Calculated properties

r²SCAN+rVV10 run on clean (111) surface of rhodium, surface Rh atom (bonded to 9 Rh, and to Sn of the adsorbate; level with the adsorbate-free surface's top heavy atom) beside reacted Sn(NMe2)4 (split into C6H18N3Sn (on Rh) and C2H6N (on Rh)), θ = 1.01 nm⁻² (remark: other products may be lower) finished: shortest Rh-Rh bond distance = 2.63 Å, maximum bond distance r_max(Rh–Rh) = 2.79 Å, surface–adsorbate Rh–Sn bond length = 2.50 Å